compound & case & theory & remark & result \\
\hline
α-cristobalite SiO2(101) with 4.9 single silanols per nm², then modified (added HCl: 3.7 per nm²) & recoil ejection of H from the surface, kick along the outward normal to the H atom and not to its ligands, which has 1 H-Cl bond to the surface or its ligands and lies 0.40 Å below the highest atom, 1.63 nm² cell at 0 K & DFT-r2SCAN & not checked against measurements & energy required to fully detach neutral H without re-optimisation of any atomic positions 4.41 eV \\
reconstructed amorphous Al$_{2}$O$_{3}$ with OH, then OH replaced by F at 3.6 per nm² & recoil ejection of AlF from the surface, AlF kicked as a unit along the outward surface normal, shared ligands included, bound by 4 Al-O and 1 F-Al bonds, Al 2.39 Å below the topmost atom, 1.11 nm² supercell, T = 0 K & RPBE on r2SCAN geometries & not checked against measurements; a learned potential made the glass & rigid separation energy of neutral AlF from the surface (no atoms relaxed) 11.30 eV \\
monoclinic HfO$_{2}$($\bar{1}$11) with a hydroxylated surface of 2.3 μ1-OH and 2.3 bridging OH per nm², onto which 6.1 HCl per nm² were added & recoil ejection of HCl from the surface, outward-normal kick to the whole HCl, not covalently bound to the surface, Cl topmost, 1.31 nm² surface cell at 0 K & HSE06 on r2SCAN geometries & not checked against measurements & rigid separation energy of neutral HCl from the surface (no atoms relaxed) 0.27 eV \\
clean Mo(110) surface after addition of 4.8 F/nm² & recoil ejection of F from the surface, PKA: outermost F with 3 F–Mo bonds to the surface, direction: outward normal, cell: 0.84 nm², temperature: 0 K & DFT-r2SCAN & this method missed its lab check on differences between elements' cohesive energies & energy required to fully detach neutral F without re-optimisation of any atomic positions 5.31 eV \\